{"formula": "low-density a-InGaZnO4 model with ρ = 5.24 g·cm⁻³", "case": "Ga atom (bonded to 4 O at 1.83 to 1.91 Å) (the lower in coupling of 2 such), pristine, quenched model 7", "xc": "r²SCAN", "remark": "such values missed their lab check; a learned potential made the glass", "⁷¹Ga quadrupolar coupling constant C_Q [MHz]": -15.4, "EFG asymmetry parameter η": 0.80}